Computed values

An atomically thin sheet of GeSb₂SeTe₃ was studied in GGA-PBEsol (remark: doubtful), where its EA equals 4.17 eV.
Within GGA-PBE, an atomically thin sheet of ordered Sn₀.₇₅Ge₀.₂₅S₀.₂₅Se₀.₅Te₀.₂₅ (remark: doubtful) is found to have an EA of 3.46 eV.
A sheet of GeSb2Se2Te2 (+2% uniaxial strain in its plane, at right angles to a shortest lattice vector) was studied in rVV10 (remark: doubtful), where its EA equals 4.31 eV.
An atomically thin sheet of ordered In₀.₅Ga₀.₅Se₀.₅Te₀.₅ was studied in PBE0@PBE (remark: doubtful), where its EA equals 3.81 eV.